PBE gives Hf substituting for Ta in Li2TaNbO6 (R3) (1 in 4) (remark: doubtful) a substitution energy E_sub of 1.04 eV.
r2SCAN+rVV10 predicts that aluminum incorporated on the tin sublattice in SnSb2Se2Te2 (R3m) (1 in every 4 substituted) has a substitution energy E_sub of -0.09 eV.
vdW-DF-cx gives Al substituting for Sn in TiSnSe4 (P3m1) (1 in 4) (remark: doubtful: it includes the strain energy of another functional's geometry) a substitution energy E_sub of -0.97 eV.
PBEsol gives antimony incorporated on the silicon sublattice (site 3 of 5) in Ge3Si5 (P3m1) (1 in every 20 substituted) a substitution energy E_sub of 0.79 eV.
PET-OMat-S+D3(BJ) (machine-learned potential) predicts that titanium incorporated on the antimony sublattice (site 2 of 3) in BiSb3Te6 (Cm) (1 in every 9 substituted) has a substitution energy E_sub of -1.09 eV.
PET-OMat-S+D3(BJ) (machine-learned potential) gives arsenic incorporated on the selenium sublattice (next to 2 Sn and 1 Zr) in ZrSnS2Se2 (Pm) (1 in every 8 substituted) a substitution energy E_sub of 1.61 eV.
MACE-MPA-0 (machine-learned potential) predicts that zinc incorporated on the indium sublattice in a sheet of InGaSSe (1 in every 9 substituted) has a substitution energy E_sub of 0.23 eV.
LDA gives bismuth incorporated on the silicon sublattice in Ni2SiO4 (Fd-3m) (1 in every 4 substituted) (remark: doubtful: it includes the strain energy of another functional's geometry) a substitution energy E_sub of 6.46 eV.